Computed values

r2SCAN gives an O atom (bonded to 2 In, 1 Ga and 1 Zn; 3.16 Å from the defect) at an O vacancy (charge 0; the missing O was bonded to 3 In and 1 Ga; nearest metals In at 1.9 Å, In at 2.0 Å, In at 2.5 Å, Ga at 2.5 Å and Ga at 2.9 Å) in non-crystalline InGaZnO4 (remark: such values missed their lab check; a learned potential made the glass) an oxygen-17 quadrupolar coupling C_Q of 2.94 MHz and an electric-field-gradient (EFG) asymmetry η of 0.80.

RPBE ΔSCF on r2SCAN+rVV10 geometries predicts that an N atom (bonded to N, and to 2 Rh of the surface) of intact adsorbed N2O on bare Rh(111) (coverage 1.01 per nm²) (remark: not checked against measurements; at best metastable, as a reacted form is lower) has a ΔBE(N 1s) relative to N-bonded N in N2O gas, after adding the adsorbate-free surface work function Φ of -5.82 eV.

a collision-limit estimate on ωB97M(2)//PBE0-D3(BJ) predicts that the gas-phase reaction SiF3(iPr-amd) → SiF3 + iPr-amd (iPr-amd: N,N'-diisopropylacetamidinato) (remark: not checked against measurements) has a log10 of the upper limit to the high-pressure-limit rate constant (s⁻¹) at 200 °C of -31.0, a log10 of the upper limit to the high-pressure-limit rate constant (s⁻¹) at 300 °C of -22.0 and a log10 of the upper limit to the high-pressure-limit rate constant (s⁻¹) at 400 °C of -15.7.

PBE0-D3(BJ)/SMD//B3LYP-D4 with no outer waters predicts that the reaction [HfF2(OH)4]²⁻ + HF ⇌ [HfF3(OH)3]²⁻ + H2O in aqueous solution (remark: not checked against measurements, and ωB97M-V/SMD's mean absolute error on binding constants is 8.1 log units) has a common logarithm of the reaction equilibrium constant at 25 °C of 12.2.

r2SCAN+rVV10 gives tetrakis(dimethylamido)hafnium adsorbed on a full inhibitor layer of 3-hexyne (bound by hexyne → C6H9* + ½ H2; 3.4 per nm²) on bare Co(0001) (1.47 nm² cell) (remark: not checked against measurements) a non-dissociative adsorption energy (negative if bound) of -0.76 eV.

r2SCAN with semicore states predicts that an In atom (bonded to 4 O at 2.04 to 2.16 Å) in amorphous indium gallium zinc oxide with an atomic ratio of In:Ga:Zn = 2:1:1 (defect-free, quenched sample 3) (remark: such values missed their lab check, which had only other elements; a learned potential made the glass; the sign means little, as η is near 1) has a nuclear quadrupole interaction constant C_Q(¹¹⁵In) of -284 MHz.

transition-state theory on optB88-vdW//r2SCAN+rVV10 predicts that Si2Cl6 adsorbed on a full inhibitor layer of butanethiol (bound by BuSH → C4H9S* + ½ H2; 6.1 per nm²) on bare Cu(111) surface (1.48 nm² cell, gas at 10 Pa) (remark: not checked against measurements; with estimated vibrations) has a log10 of the equilibrium site occupancy (fraction of sites) by the intact molecule at 400 °C, neglecting reactions of -9.7.

r2SCAN+rVV10 gives the reaction O-HfI3* + H2S → O-HfI2(SH)* + HI (co-reactant's ligand exchange; following O-H* + HfI4 → O-HfI3* + HI; the grafted Hf is bonded to one O and one OH of the surface) on silanol-terminated SiO2(101) in the α-cristobalite structure, αOH = 4.9 OH/nm² (single silanols only) (1.63 nm² cell) (remark: not checked against measurements) an adsorption energy before reaction, E(adsorbed) − E(separated) of -0.53 eV, a reaction energy ΔE, separated reactants → separated products of 0.53 eV, an energy of reaction from isolated reactants to isolated products, at the best site identified of 0.45 eV, a product-complex energy relative to the separated reactants (products adsorbed, not yet desorbed) of 0.17 eV and a desorption energy of the gaseous product of 0.35 eV.

transition-state theory on r2SCAN+rVV10 gives the reaction [C5H7O2]* + HfCp2Me2 → Me* + [C5H7O2]Hf(C5H5)2Me* (HfCp2Me2 = bis(cyclopentadienyl)dimethylhafnium) at a full inhibitor layer of acetylacetone (enol) (bound by Hacac + OH* → C5H7O2* + H2O; 3.3 per nm²), less one molecule per cell, on amorphous HfO2 with 6.7 OH/nm² (1.19 nm² cell, gas at 10 Pa) (remark: not checked against measurements; an unconfirmed saddle; one patch of a glass that a learned potential made; with estimated vibrations) an Arrhenius activation energy of the reaction from the adsorbed state at 250 °C of 1.44 eV, a log10 of the forward prefactor in s⁻¹ at 250 °C, with the adsorbed state as the initial state of 11.3, a lg(k/s⁻¹) for the reaction starting from the adsorbed state, 250 °C of -2.6 and a log10(r_fwd / s⁻¹) per site at 250 °C, reverse reaction neglected of -11.4.

scalar-relativistic ωB97M-V gives a free pair of neutral copper and strontium atoms (lowest electronic state found, head-on collision, by centre-of-mass energy) (remark: not checked against measurements) a distance of closest approach at 1000 eV of 0.599 angstrom and a distance of closest approach at 3000 eV of 0.4169 angstrom.

r2SCAN + spin-orbit coupling predicts that 9R metallic lithium [No. 166] (remark: not checked against measurements) has a G/A (ballistic) across (0001) of 0.783 ×10¹⁵ S/m², a G/A (ballistic) across (10-10) of 0.761 ×10¹⁵ S/m², a G/A (ballistic) across (11-20) of 0.783 ×10¹⁵ S/m², a G/A (ballistic) across (10-11) of 0.761 ×10¹⁵ S/m² and a ⟨G/A⟩ in the ballistic limit, averaged over all plane normals of 0.765 ×10¹⁵ S/m².

r2SCAN on PBEsol geometries predicts that randomly placed Ir atoms on Al sites in IrAl [Pm-3m] (2.8 per 100 lattice sites, or 6% of the Al sites) (remark: a cell changed shape, which a film might not allow) has a N(EF) of 0.24 states/(eV atom).

r2SCAN predicts that an O atom (bonded to 4 In; 3.32 Å from the defect) at interstitial H (charge +1; as a hydroxyl; nearest metals Zn at 2.5 Å, Zn at 2.5 Å, Zn at 2.5 Å, In at 2.6 Å and In at 2.7 Å) in amorphous indium gallium zinc oxide with an atomic ratio of In:Ga:Zn = 2:1:2 (remark: not checked against measurements; a learned potential made the glass; the structure isn't a minimum in HSE06; without the cell's charged background, about 0.2 eV higher per unit of positive charge; with the core hole its sign may differ) has a ΔEB(O 1s, initial state) with respect to the pristine-film O average of -0.19 eV and an initial-state oxygen 1s core-electron binding energy minus that of the same atom without the defect of 0.10 eV.

transition-state theory on ωB97M-V//r2SCAN+rVV10 gives the reaction [C5H7O2]* + TiCl4 → Cl* + [C5H7O2]TiCl3 at a full inhibitor layer of acetylacetone (enol) (bound by Hacac + NH2* → C5H7O2* + NH3; 3.4 per nm²) on a-Si3N4 slab terminated by NH2 (4.3 nm⁻²) and NH (4.3 nm⁻²) (1.16 nm² cell, gas at 10 Pa) (remark: not checked against measurements; a higher saddle may lie on the way; its edge-sharing tetrahedra may be unusually reactive; one patch of a glass that a learned potential made; the slab has a lower form; with estimated vibrations) an Arrhenius activation energy of the reaction from the adsorbed state at 250 °C of 3.34 eV, a lg(k/s⁻¹) for the reaction starting from the adsorbed state, 250 °C of -19.1, a log10(k_rev/s⁻¹) at 250 °C of -20.9 and a log10 of the reaction probability per surface collision at 250 °C of -27.6.

ωB97M-V//ωB97X-D3(BJ) predicts that the gas-phase dissociative ionization e⁻ + CrO2H(OiPr) → Cr(O)H(OiPr) + O⁺ + 2 e⁻ (remark: not checked against measurements; the double hybrid and the other functionals disagree) has a thermochemical reaction threshold ΔE(0 K) of 18.09 eV.

r2SCAN molecular dynamics predicts that one impact of a neutral 35 eV Ar atom on bare Ru(0001) surface (incident along the normal, aimed at a point 0.1 Å from the middle of the widest gap between the top atoms, on a line that passes 1.46 Å from Ru at the top and 1.58 Å from Ru at the top, slab at 0 K) (remark: not checked against measurements; one trajectory, not a mean) has a number of substrate bonds left broken of 0.00.

PBEsol on HSE06 geometries gives the fluorine-nitrogen pair (F(C)–N(C)) in 4H-silicon carbide (4H polytype, charge +1, spin 1/2, on the hexagonal site of C and the quasi-cubic site of C, about C1 symmetry, nucleus: C with 4 Si at 1.88 Å, 4.93 Å from the atom with the most spin) (remark: this charge is never the stable one) an A_iso(¹³C) of 31.8 MHz, a dipolar ¹³C hyperfine coupling constant T (A∥ = a_iso + 2T) of 2.87 MHz and a site spin magnetisation (Voronoi-cell integration) of 0.034 electrons.

B2GP-PLYP-D3(BJ)//ωB97X-D3(BJ) predicts that the gas-phase dissociative electron attachment e⁻ + Ga(C5Me5) → Ga + C5Me5⁻ (remark: not checked against measurements) has a thermochemical reaction threshold ΔE(0 K) of 2.23 eV.

RPBE//r2SCAN+rVV10 predicts that the reaction Al(iBu)3 → Al(iBu)2* + iBu* (Al(iBu)3 = triisobutylaluminium) on bare Mo(110) surface (1.54 nm² cell) (remark: r2SCAN+rVV10 missed its lab check on barriers) has an Ea from the adsorbed state of 0.05 eV and an ETS relative to the separated reactants of -0.01 eV.

r2SCAN+rVV10 predicts that Er-doped, O-deficient tetragonal Hf0.5Zr0.5O2 (P42/nmc) with Er on 6.25% of cation sites and compensating vacancies on 1.56% of O sites (clamped to the polar phase's (001) plane at 0% biaxial strain, in its own lowest orientation, one quasi-random Hf15Zr15Er2O63 cell) (remark: the tetragonal cell is distorted, and is tetragonal only on average) has a volume per cation of 33.84 Å^3 and a mean biaxial stress (tension positive) of 1.3 GPa.

scalar-relativistic r2SCAN predicts that an isolated pair of neutral Ti and Co atoms (lowest electronic state found, relative to the separate atoms) (remark: not checked against measurements) has an interaction energy at a separation of 0.2 Å of 10989.5 eV, an interaction energy at a separation of 0.25 Å of 6704.8 eV, an interaction energy at a separation of 0.3 Å of 4290.3 eV, an interaction energy at a separation of 0.35 Å of 2886.6 eV, an interaction energy at a separation of 0.4 Å of 2036.4 eV and an interaction energy at a separation of 0.45 Å of 1484.4 eV.

LAK on r2SCAN geometries gives a Zn atom (neighbours O at 1.90, 1.92, 1.99 and 2.13 Å; nearest metal Zn at 2.83 Å; 2.36 Å from the defect) at interstitial H (charge +1; as a hydroxyl; nearest metals Zn at 2.3 Å, Zn at 2.4 Å, Zn at 2.4 Å, Zn at 2.6 Å and Zn at 2.7 Å) in amorphous indium gallium zinc oxide with an atomic ratio of In:Ga:Zn = 1:1:4 (remark: such values missed their lab check; a learned potential made the glass; includes a lasting rearrangement of the glass; the sign means little, as η is near 1) a ⁶⁷Zn C_Q of 27.4 MHz and an electric-field-gradient (EFG) asymmetry η of 0.92.

r2SCAN+rVV10//rev-vdW-DF2 gives TiI* + H* → Ti* + HI* on TiN(100) (mixed N/Ti termination) (remark: the same calculation in rev-vdW-DF2 missed its lab check; no saddle, and the path may rise further; the top lies below the separated reactants or products) a barrier along the proposed path, relative to the separately adsorbed reactants of 2.34 eV.

r2SCAN+rVV10 predicts that atomic boron (one atom) on a pristine freestanding monolayer h-BN nanosheet (remark: r2SCAN+rVV10 missed the one such barrier measured; bonds of the sheet break open; changing places with one of the sheet's atoms may be far easier) has an ETS for permeation (relative to the free atom) of 1.26 eV.